We ran DFT (r2SCAN) on tetragonal ordered Sr₀.₇₅Ca₀.₂₅RuP (space group #107) and found that its density of states within about 0.4 eV of the Fermi level is 0.508 states/eV per atom and its highest zone-centre vibration of the computed cell is 389.8 cm⁻¹.
We ran r2SCAN+SOC on YTe2 (space group P4/nmm) (remark: doubtful) and found that its density of states within about 0.4 eV of the Fermi level is 0.156 states/eV per atom.
We ran r2SCAN+SOC on orthorhombic ordered BaSrZn₀.₅Cd₀.₅ (space group #38) and found that its density of states within about 0.4 eV of the Fermi level is 0.896 states/eV per atom and its energy of mixing from Ba4ZnCd and Sr4ZnCd in the Cmmm structure is 2.566 meV/atom.
We ran hybrid DFT (HSE06) on monoclinic La₆As₂SbP₃ (space group #12) and found that its density of states within about 0.4 eV of the Fermi level is 0.078 states/eV per atom.
When tetragonal AgPd (space group #123) (SL with (m, n) = (3, 3)) is calculated with DFT-LDA, the density of states within about 0.4 eV of the Fermi level is 0.928 states/eV per atom.
We ran PBEsol+SOC on MgCu2-type NdPt₂ and found that its density of states within about 0.4 eV of the Fermi level is 2.370 states/eV per atom, its largest spin moment on one atom is 3.040 μB and its largest orbital moment on one atom, in size is 2.394 μB.
When CaNi3Al2 (space group P6/mmm) is calculated with hybrid DFT (HSE06), the density of states within about 0.4 eV of the Fermi level is 0.272 states/eV per atom.
We ran DFT (r2SCAN) on orthorhombic HfMoZrCN₂ (space group #63) and found that its density of states within about 0.4 eV of the Fermi level is 0.534 states/eV per atom and its highest zone-centre vibration of the computed cell is 638.1 cm⁻¹.